Q: What does HSE03 give for AuHgS (C2/m)?
A: The theoretical electronic band gap is 1.37 eV.

Q: What does HSE06 give for a 2D sheet of CoTeI (Pmmn) (3 layers)?
A: The theoretical electronic band gap is 0.00 eV.

Task: estimate the LDA result for HfPdCuGa(110) (F4̄3m) (6.6 Å film).
Answer: workfunction 4.25 eV

Q: What does SevenNet-0 (machine-learned potential) give for N substituting for O (site 2 of 8) in Hf3ZrO8 (Pm) (1 in 16)?
A: The ΔE_sub is 4.84 eV.